Simulation summary

r2SCAN gives zinc on a lattice site neighboring an interstitial carbon atom in Si (net spin 1 μB at charge -1 and 0 μB at charge -2, in a metastable form at charge -1) (remark: the same atoms are lower as another defect; such values missed their lab check) an E(q = -1, R_eq of q = -2) − E(q = -1, R_eq of q = -1) of 0.08 eV, a Huang-Rhys parameter for charge state -1, from the relaxed geometry of charge state -2 of 2.6, an effective phonon energy ħΩ in charge state -1, along the -1/-2 configuration coordinate of 30 meV, an E(q = -2, R_eq of q = -1) − E(q = -2, R_eq of q = -2) of 0.08 eV, a Huang-Rhys parameter for charge state -2, from the relaxed geometry of charge state -1 of 2.6 and an effective phonon energy ħΩ in charge state -2, along the -1/-2 configuration coordinate of 30 meV.
HISS gives a lithium-on-gallium substitution neighboring an oxygen-on-nitrogen substitution in GaN (net spin 1 μB at charge 0 and 0 μB at charge -1) (remark: such values missed their lab check) an E(q = 0, R_eq of q = -1) − E(q = 0, R_eq of q = 0) of 0.85 eV, a Huang-Rhys parameter for charge state 0, from the relaxed geometry of charge state -1 of 20, an effective phonon energy ħΩ in charge state 0, along the 0/-1 configuration coordinate of 38 meV, an E(q = -1, R_eq of q = 0) − E(q = -1, R_eq of q = -1) of 0.96 eV, a Huang-Rhys parameter for charge state -1, from the relaxed geometry of charge state 0 of 19 and an effective phonon energy ħΩ in charge state -1, along the 0/-1 configuration coordinate of 46 meV.
HSE06 gives a chromium-on-tin substitution in rutile SnO2 (space group P42/mnm, no. 136) (net spin 1 μB at charge +1 and 2 μB at charge 0) (remark: the spin is unsure; such values missed their lab check) an E(q = +1, R_eq of q = 0) − E(q = +1, R_eq of q = +1) of 0.72 eV, a Huang-Rhys parameter for charge state +1, from the relaxed geometry of charge state 0 of 15, an effective phonon energy ħΩ in charge state +1, along the +1/0 configuration coordinate of 38 meV, an E(q = 0, R_eq of q = +1) − E(q = 0, R_eq of q = 0) of 0.82 eV, a Huang-Rhys parameter for charge state 0, from the relaxed geometry of charge state +1 of 17 and an effective phonon energy ħΩ in charge state 0, along the +1/0 configuration coordinate of 41 meV.
r2SCAN predicts that a germanium-on-silicon substitution neighboring an interstitial sodium atom in α-quartz SiO2 (net spin 1 μB at charge 0 and 0 μB at charge -1, in a metastable form at charge -1) (remark: one charge is never the lowest (negative U); such values missed their lab check) has an E(q = 0, R_eq of q = -1) − E(q = 0, R_eq of q = 0) of 1.70 eV, a Huang-Rhys parameter for charge state 0, from the relaxed geometry of charge state -1 of 40, an effective phonon energy ħΩ in charge state 0, along the 0/-1 configuration coordinate of 36 meV, an E(q = -1, R_eq of q = 0) − E(q = -1, R_eq of q = -1) of 1.71 eV, a Huang-Rhys parameter for charge state -1, from the relaxed geometry of charge state 0 of 44 and an effective phonon energy ħΩ in charge state -1, along the 0/-1 configuration coordinate of 34 meV.
r2SCAN predicts that a magnesium-on-silicon substitution neighboring interstitial carbon in 4H-SiC (on the quasi-cubic site of Si, net spin 0 μB at charge +2 and 1 μB at charge +1, in a metastable form at charge +2) (remark: it has rearranged away from the named sites; the same atoms are lower as another defect; such values missed their lab check) has an E(q = +2, R_eq of q = +1) − E(q = +2, R_eq of q = +2) of 0.46 eV, a Huang-Rhys parameter for charge state +2, from the relaxed geometry of charge state +1 of 7.3, an effective phonon energy ħΩ in charge state +2, along the +2/+1 configuration coordinate of 57 meV, an E(q = +1, R_eq of q = +2) − E(q = +1, R_eq of q = +1) of 0.48 eV, a Huang-Rhys parameter for charge state +1, from the relaxed geometry of charge state +2 of 7.8 and an effective phonon energy ħΩ in charge state +1, along the +2/+1 configuration coordinate of 55 meV.
HISS predicts that a titanium-site vacancy in antiferrodistortive SrTiO3 (net spin 0 μB at charge -2 and 1 μB at charge -3, in a metastable form at charge -2) (remark: one charge is never the lowest (negative U); depends on the cell's size; may include a distortion of the host itself; from an extrapolated curve; such values missed their lab check) has an E(q = -2, R_eq of q = -3) − E(q = -2, R_eq of q = -2) of 3.81 eV and an E(q = -3, R_eq of q = -2) − E(q = -3, R_eq of q = -3) of 4.57 eV.
DD-r2SCAN gives a nitrogen-site vacancy in hexagonal BN (net spin 1 μB at charge 0 and 0 μB at charge -1) (remark: such values missed their lab check) an E(q = 0, R_eq of q = -1) − E(q = 0, R_eq of q = 0) of 0.89 eV, a Huang-Rhys parameter for charge state 0, from the relaxed geometry of charge state -1 of 19, an effective phonon energy ħΩ in charge state 0, along the 0/-1 configuration coordinate of 42 meV, an E(q = -1, R_eq of q = 0) − E(q = -1, R_eq of q = -1) of 0.69 eV, a Huang-Rhys parameter for charge state -1, from the relaxed geometry of charge state 0 of 15 and an effective phonon energy ħΩ in charge state -1, along the 0/-1 configuration coordinate of 39 meV.
HSE06 gives an aluminum-site vacancy in rhombohedral perovskite LaAlO3 (net spin 1 μB at charge 0 and 0 μB at charge -1) (remark: the same atoms are lower as another defect; one charge is never the lowest (negative U); from an extrapolated curve; such values missed their lab check) an E(q = 0, R_eq of q = -1) − E(q = 0, R_eq of q = 0) of 1.34 eV and a Huang-Rhys parameter for charge state 0, from the relaxed geometry of charge state -1 of 51.
HSE06 gives N on O's site in monoclinic ZrO2 (space group P21/c) (on the O site with 3 Zr neighbours at a mean 2.09 Å, net spin 0 μB at charge +5 and 1 μB at charge +4) (remark: it has rearranged away from the named sites; such values missed their lab check) an E(q = +5, R_eq of q = +4) − E(q = +5, R_eq of q = +5) of 1.36 eV, a Huang-Rhys parameter for charge state +5, from the relaxed geometry of charge state +4 of 30, an effective phonon energy ħΩ in charge state +5, along the +5/+4 configuration coordinate of 41 meV, an E(q = +4, R_eq of q = +5) − E(q = +4, R_eq of q = +4) of 1.42 eV, a Huang-Rhys parameter for charge state +4, from the relaxed geometry of charge state +5 of 29 and an effective phonon energy ħΩ in charge state +4, along the +5/+4 configuration coordinate of 45 meV.
DD-r2SCAN gives Mn on Y's site in cubic Y2O3 (space group Ia-3) (on the Y site with 6 O neighbours at a mean 2.28 Å, net spin 4 μB at charge 0 and 5 μB at charge -1) (remark: such values missed their lab check) an E(q = 0, R_eq of q = -1) − E(q = 0, R_eq of q = 0) of 1.70 eV, a Huang-Rhys parameter for charge state 0, from the relaxed geometry of charge state -1 of 37, an effective phonon energy ħΩ in charge state 0, along the 0/-1 configuration coordinate of 43 meV, an E(q = -1, R_eq of q = 0) − E(q = -1, R_eq of q = -1) of 1.93 eV, a Huang-Rhys parameter for charge state -1, from the relaxed geometry of charge state 0 of 52 and an effective phonon energy ħΩ in charge state -1, along the 0/-1 configuration coordinate of 34 meV.
DD-r2SCAN predicts that Rh on Hf's site in HfZrO4 (space group Pc) (net spin 1 μB at charge 0 and 0 μB at charge -1) (remark: such values missed their lab check) has an E(q = 0, R_eq of q = -1) − E(q = 0, R_eq of q = 0) of 0.90 eV, a Huang-Rhys parameter for charge state 0, from the relaxed geometry of charge state -1 of 18, an effective phonon energy ħΩ in charge state 0, along the 0/-1 configuration coordinate of 43 meV, an E(q = -1, R_eq of q = 0) − E(q = -1, R_eq of q = -1) of 0.94 eV, a Huang-Rhys parameter for charge state -1, from the relaxed geometry of charge state 0 of 20 and an effective phonon energy ħΩ in charge state -1, along the 0/-1 configuration coordinate of 40 meV.
DD-r2SCAN predicts that a titanium-on-aluminum substitution neighboring an interstitial hydrogen atom in AlN (net spin 0 μB at charge 0 and 1 μB at charge -1) (remark: such values missed their lab check) has an E(q = 0, R_eq of q = -1) − E(q = 0, R_eq of q = 0) of 0.80 eV, a Huang-Rhys parameter for charge state 0, from the relaxed geometry of charge state -1 of 9.1, an effective phonon energy ħΩ in charge state 0, along the 0/-1 configuration coordinate of 83 meV, an E(q = -1, R_eq of q = 0) − E(q = -1, R_eq of q = -1) of 0.81 eV, a Huang-Rhys parameter for charge state -1, from the relaxed geometry of charge state 0 of 9.5 and an effective phonon energy ħΩ in charge state -1, along the 0/-1 configuration coordinate of 79 meV.
HSE06 gives a germanium-on-zinc substitution in ZnSe (net spin 1 μB at charge +1 and 0 μB at charge 0) (remark: such values missed their lab check) an E(q = +1, R_eq of q = 0) − E(q = +1, R_eq of q = +1) of 0.41 eV, a Huang-Rhys parameter for charge state +1, from the relaxed geometry of charge state 0 of 20, an effective phonon energy ħΩ in charge state +1, along the +1/0 configuration coordinate of 19 meV, an E(q = 0, R_eq of q = +1) − E(q = 0, R_eq of q = 0) of 0.45 eV, a Huang-Rhys parameter for charge state 0, from the relaxed geometry of charge state +1 of 22 and an effective phonon energy ħΩ in charge state 0, along the +1/0 configuration coordinate of 19 meV.
HSE06 predicts that an interstitial hydrogen atom in AlAs (net spin 0 μB at charge +1 and 1 μB at charge 0) (remark: one charge is never the lowest (negative U); such values missed their lab check) has an E(q = +1, R_eq of q = 0) − E(q = +1, R_eq of q = +1) of 1.71 eV.
r2SCAN gives a nitrogen-on-oxygen substitution in polar orthorhombic HfO2 (space group Pca21, no. 29) (on the O site with 3 Hf neighbours at a mean 2.10 Å, net spin 1 μB at charge +2 and 0 μB at charge +1, in a metastable form at charge +1) (remark: such values missed their lab check) an E(q = +2, R_eq of q = +1) − E(q = +2, R_eq of q = +2) of 1.15 eV, a Huang-Rhys parameter for charge state +2, from the relaxed geometry of charge state +1 of 29, an effective phonon energy ħΩ in charge state +2, along the +2/+1 configuration coordinate of 33 meV, an E(q = +1, R_eq of q = +2) − E(q = +1, R_eq of q = +1) of 1.17 eV, a Huang-Rhys parameter for charge state +1, from the relaxed geometry of charge state +2 of 33 and an effective phonon energy ħΩ in charge state +1, along the +2/+1 configuration coordinate of 30 meV.
HSE06 gives a magnesium-on-aluminum substitution neighboring an interstitial hydrogen atom in α-Al2O3 (space group R-3c, no. 167) (net spin 0 μB at charge 0 and 1 μB at charge -1, in a metastable form at charge 0) (remark: one charge is never the lowest (negative U); such values missed their lab check) an E(q = 0, R_eq of q = -1) − E(q = 0, R_eq of q = 0) of 4.20 eV.
DD-r2SCAN predicts that a rhodium-on-germanium substitution in rutile GeO2 (space group P42/mnm, no. 136) (net spin 1 μB at charge 0 and 0 μB at charge -1) (remark: such values missed their lab check) has an E(q = 0, R_eq of q = -1) − E(q = 0, R_eq of q = 0) of 0.76 eV, a Huang-Rhys parameter for charge state 0, from the relaxed geometry of charge state -1 of 9.5, an effective phonon energy ħΩ in charge state 0, along the 0/-1 configuration coordinate of 74 meV, an E(q = -1, R_eq of q = 0) − E(q = -1, R_eq of q = -1) of 0.78 eV, a Huang-Rhys parameter for charge state -1, from the relaxed geometry of charge state 0 of 9.6 and an effective phonon energy ħΩ in charge state -1, along the 0/-1 configuration coordinate of 75 meV.
DD-r2SCAN gives a calcium-on-gallium substitution neighboring an oxygen-site vacancy in monoclinic Ga2O3 (on the Ga site with 6 O neighbours at a mean 2.00 Å and the O site with 3 Ga neighbours at a mean 1.87 Å, net spin 1 μB at charge 0 and 0 μB at charge -1, in a metastable form at charge 0) (remark: one charge is never the lowest (negative U); such values missed their lab check) an E(q = 0, R_eq of q = -1) − E(q = 0, R_eq of q = 0) of 1.43 eV, a Huang-Rhys parameter for charge state 0, from the relaxed geometry of charge state -1 of 51, an effective phonon energy ħΩ in charge state 0, along the 0/-1 configuration coordinate of 24 meV, an E(q = -1, R_eq of q = 0) − E(q = -1, R_eq of q = -1) of 1.59 eV, a Huang-Rhys parameter for charge state -1, from the relaxed geometry of charge state 0 of 46 and an effective phonon energy ħΩ in charge state -1, along the 0/-1 configuration coordinate of 31 meV.
DD-r2SCAN predicts that sodium on a lattice site in diamond (C) (net spin 2 μB at charge +1 and 3 μB at charge 0, in a metastable form at charge +1) (remark: may be a broken-symmetry spin state; such values missed their lab check) has an E(q = +1, R_eq of q = 0) − E(q = +1, R_eq of q = +1) of 0.06 eV, a Huang-Rhys parameter for charge state +1, from the relaxed geometry of charge state 0 of 0.72, an effective phonon energy ħΩ in charge state +1, along the +1/0 configuration coordinate of 86 meV, an E(q = 0, R_eq of q = +1) − E(q = 0, R_eq of q = 0) of 0.06 eV, a Huang-Rhys parameter for charge state 0, from the relaxed geometry of charge state +1 of 0.70 and an effective phonon energy ħΩ in charge state 0, along the +1/0 configuration coordinate of 85 meV.
HSE06 predicts that an arsenic-site vacancy neighboring an interstitial hydrogen atom in GaAs (net spin 1 μB at charge +1 and 0 μB at charge 0) (remark: one charge is never the lowest (negative U); from an extrapolated curve; such values missed their lab check) has an E(q = +1, R_eq of q = 0) − E(q = +1, R_eq of q = +1) of 0.66 eV.
r2SCAN predicts that a nitrogen-on-oxygen substitution neighboring an interstitial hydrogen atom in InGaZnO4 (space group P2/m, no. 10) (with its cations ordered, on the O site with 2 Ga + 2 Zn neighbours at a mean 2.03 Å, net spin 1 μB at charge +3 and 0 μB at charge +2, in a metastable form at charge +2) (remark: one charge is never the lowest (negative U); the pair isn't bound at some charges; one charge would lose its carrier to a band; from an extrapolated curve; such values missed their lab check) has an E(q = +3, R_eq of q = +2) − E(q = +3, R_eq of q = +3) of 1.10 eV and a Huang-Rhys parameter for charge state +3, from the relaxed geometry of charge state +2 of 35.
HSE06 predicts that a tin-on-phosphorus substitution in GaP (net spin 2 μB at charge +1 and 1 μB at charge 0) (remark: the spin is unsure; such values missed their lab check) has an E(q = +1, R_eq of q = 0) − E(q = +1, R_eq of q = +1) of 0.18 eV, a Huang-Rhys parameter for charge state +1, from the relaxed geometry of charge state 0 of 9.1, an effective phonon energy ħΩ in charge state +1, along the +1/0 configuration coordinate of 18 meV, an E(q = 0, R_eq of q = +1) − E(q = 0, R_eq of q = 0) of 0.24 eV, a Huang-Rhys parameter for charge state 0, from the relaxed geometry of charge state +1 of 10 and an effective phonon energy ħΩ in charge state 0, along the +1/0 configuration coordinate of 22 meV.
HSE06 predicts that a cobalt-on-magnesium substitution in MgO (net spin 1 μB at charge +2 and 0 μB at charge +1) (remark: the spin is unsure; such values missed their lab check) has an E(q = +2, R_eq of q = +1) − E(q = +2, R_eq of q = +2) of 0.92 eV, a Huang-Rhys parameter for charge state +2, from the relaxed geometry of charge state +1 of 12, an effective phonon energy ħΩ in charge state +2, along the +2/+1 configuration coordinate of 68 meV, an E(q = +1, R_eq of q = +2) − E(q = +1, R_eq of q = +1) of 0.96 eV, a Huang-Rhys parameter for charge state +1, from the relaxed geometry of charge state +2 of 13 and an effective phonon energy ħΩ in charge state +1, along the +2/+1 configuration coordinate of 69 meV.
r2SCAN predicts that In on Zn's site next to a vacancy of O in wurtzite ZnO (space group P63mc) (net spin 1 μB at charge +2 and 0 μB at charge +1) (remark: one charge is never the lowest (negative U); the pair isn't bound at some charges; one charge would lose its carrier to a band; from an extrapolated curve; such values missed their lab check) has an E(q = +2, R_eq of q = +1) − E(q = +2, R_eq of q = +2) of 0.58 eV and a Huang-Rhys parameter for charge state +2, from the relaxed geometry of charge state +1 of 33.